DFT results

With r2SCAN+rVV10 on rev-vdW-DF2 geometries, we obtain for an ordered monolayer of the amine C12H27N (R-NH2 → RNH2*, R = dodecyl) on bare wurtzite ZnO(10-10) (remark: this kind of calculation missed its lab check) a surface coverage that minimizes the energy per molecule (out of 2.98, 3.98 and 4.47) of 2.98 molecules/nm².

Calculations on an extra Ag atom in amorphous La2Si2O7 (charge +1, mean over cells) with r2SCAN (remark: a learned potential made the glass) yield a QTAIM charge of Ag at the start of migration of 0.58 e, an initial-state total magnetic moment for migration of 0.0 μB, a distance from Ag to its nearest atom at the start of migration of 2.14 angstrom and a host strain energy at the start of the migration path of 0.56 eV.